Within HSE06, the S$_\text{N}$–S$_\text{N}$ pair in wurtzite AlN [P6$_{3}$mc, #186] (charge -1, spin 1/2, about Cs symmetry, nucleus: N with 4 Al at 1.85 to 1.91 Å, 3.25 Å from the atom with the most spin) is found to have a principal ¹⁴N hyperfine value (smallest in size) of 29.7 MHz, a principal ¹⁴N hyperfine value (middle in size) of 29.8 MHz, a principal ¹⁴N hyperfine value (largest in size) of 36.4 MHz and a core-polarization part of the isotropic ¹⁴N hyperfine coupling of -1.51 MHz.

The Be$_\text{B}$–V$_\text{N}$ pair in hexagonal BN (at the measured lattice, charge -1, spin 1/2, about C2v symmetry, nucleus: N with 3 B at 1.43 to 1.47 Å, 1.47 Å from the atom with the most spin, mean of 2 alike) was studied in HSE06, where its principal ¹⁴N hyperfine value (smallest in size) equals -2.67 MHz, its principal ¹⁴N hyperfine value (middle in size) equals -3.09 MHz, its principal ¹⁴N hyperfine value (largest in size) equals -3.45 MHz and its core-polarization part of the isotropic ¹⁴N hyperfine coupling equals 0.31 MHz.

Within HSE06, the Cd$_\text{Ga}$ defect in wurtzite GaN (charge 0, spin 1/2, about Cs symmetry, nucleus: N with 3 Ga at 1.90 to 1.92 Å and 1 Cd at 2.14 Å, 3.56 Å from the atom with the most spin, mean of 2 alike) is found to have a principal ¹⁴N hyperfine value (smallest in size) of -1.24 MHz, a principal ¹⁴N hyperfine value (middle in size) of -1.29 MHz, a principal ¹⁴N hyperfine value (largest in size) of 7.66 MHz and a core-polarization part of the isotropic ¹⁴N hyperfine coupling of -2.95 MHz.

Within HSE06, N on O's site next to interstitial H in HfO2 [Pca21] (charge +1, spin 1/2, on the O site with 3 Hf at a mean 2.10 Å, about C1 symmetry, nucleus: N with 1 H at 1.02 Å and 3 Hf at 2.13 to 2.49 Å, part of the defect and with the most spin) (remark: this charge is never the stable one; the electron may be partly the host's own) is found to have a principal ¹⁴N hyperfine value (smallest in size) of -14.3 MHz, a principal ¹⁴N hyperfine value (middle in size) of -14.9 MHz, a principal ¹⁴N hyperfine value (largest in size) of 83.6 MHz and a core-polarization part of the isotropic ¹⁴N hyperfine coupling of -32.7 MHz.

Within HSE06, Al on Ge's site next to N on O's site in alpha-quartz GeO2 [P3121] (charge 0, spin 1, about C1 symmetry, nucleus: N with 1 Ge at 1.88 Å and 1 Al at 1.97 Å, part of the defect and with the most spin) is found to have a principal ¹⁴N hyperfine value (smallest in size) of -20.4 MHz, a principal ¹⁴N hyperfine value (middle in size) of 45.4 MHz, a principal ¹⁴N hyperfine value (largest in size) of 46.7 MHz and a core-polarization part of the isotropic ¹⁴N hyperfine coupling of -44.4 MHz.

Within HSE06, the Os$_\text{Si}$ defect in β-Si$_{3}$N$_{4}$ [P6$_{3}$/m, #176] (charge -1, spin 1/2, about Cs symmetry, nucleus: N with 3 Si at 1.72 to 1.75 Å, 4.55 Å from the atom with the most spin, mean of 2 alike) is found to have a principal ¹⁴N hyperfine value (smallest in size) of 3.48 MHz, a principal ¹⁴N hyperfine value (middle in size) of 3.50 MHz, a principal ¹⁴N hyperfine value (largest in size) of 4.90 MHz and a core-polarization part of the isotropic ¹⁴N hyperfine coupling of -0.34 MHz.